DFT results

Zn2GeSiP4 (I-4), (001) surface, ending in half a plane of P over ZnSi and, on the other side, ending in half a plane of P over ZnGe by DFT-r2SCAN => mean surface energy 1.13 J/m², filled surface states above valence top 0.16 eV, empty surface states below conduction bottom 0.50 eV, mean tensile surface stress averaged over directions 1.2 N/m
BaIn<sub>2</sub>As<sub>2</sub> (P2/m), (001) facet, top layer Ba, then In and, on the other side, top layer In, then As by r2SCAN+rVV10 => mean surface energy 0.56 J/m², mean tensile surface stress averaged over directions -0.1 N/m